DFT-r2SCAN run on orthorhombic Ga3LaO7Sr in Cmm2 finished: root-mean-square displacement of Sr along one axis at 0 K = 0.043 angstrom, root-mean-square displacement of La along one axis at 0 K = 0.035 angstrom, root-mean-square displacement of Ga along one axis at 0 K = 0.038 angstrom, root-mean-square displacement of O along one axis at 0 K = 0.060 angstrom
DFT-r2SCAN run on cubic CCo3Sc in Pm-3m finished: root-mean-square displacement of Sc along one axis at 0 K = 0.043 angstrom, root-mean-square displacement of Co along one axis at 0 K = 0.041 angstrom, root-mean-square displacement of C along one axis at 0 K = 0.053 angstrom